| Compound | Symmetry | Case | Functional | Result |
|---|---|---|---|---|
| BaPtZn | P63/mmc | -1% uniaxial strain along [11-20] | OFR2 | density of electronic states g(E) within roughly 0.2 eV on either side of the Fermi level 0.437 states/eV per atom |
| TiHfCAs | P63mc | on the lattice of TiNbCAs | PBEsol | density of electronic states g(E) within roughly 0.2 eV on either side of the Fermi level 0.605 states/eV per atom |
| HfZrNbTe6 | P3m1 | -1.6% biaxial strain in the (0001) plane | r²SCAN+SOC | density of electronic states g(E) within roughly 0.2 eV on either side of the Fermi level 0.445 states/eV per atom |
| tetragonal PdNiIn | P4/nmm | at the lattice parameters of PdNiGe | r²SCAN-L | density of electronic states g(E) within roughly 0.2 eV on either side of the Fermi level 0.523 states/eV per atom |
| RuRhAl2 | Fm-3m | - | r²SCAN+rVV10 | density of electronic states g(E) within roughly 0.2 eV on either side of the Fermi level 0.258 states/eV per atom; Fermi velocity averaged over the Fermi surface 8.958 10⁵ m/s; orientationally averaged unscreened plasma frequency 6.509 eV; ρ0λ averaged over transport directions 10.86 10⁻¹⁶ Ω m² |
| WC-type ZrS | - | under biaxial strain of +2% in the (101̄0) plane | rMS-RPBEl | density of electronic states g(E) within roughly 0.2 eV on either side of the Fermi level 0.076 states/eV per atom; E(ε) − E(0) 11.25 meV per atom; ⟨σ∥⟩ (tension positive) 5.169 GPa |
| D019 Ni₃Sn | - | - | WC | density of electronic states g(E) within roughly 0.2 eV on either side of the Fermi level 0.605 states/eV per atom |
| trigonal CaZn₅P₄ | P3̄m1 | - | PBEsol | density of electronic states g(E) within roughly 0.2 eV on either side of the Fermi level 0.115 states/eV per atom |